Calculated properties

crystal  space group  method  volume [Å³/atom]
monoclinic Sc2In3GaN6  Cm  GGA-PBEsol  11.7
cubic MoC  Fm-3m  AM05  10.1
tetragonal LaZn2AlAs  P4/nmm  PET-OMat-S (machine-learned potential)  20.7
HfC  P63mc  SCAN  15.3